First-principles data

When a 2D sheet of monoclinic ordered W0.2Mo0.8S0.8Se1.2 in Cm (layer count 1) is calculated with r2SCAN+D3(BJ), the hole mass (harmonic mean over directions) is 0.557 m_e.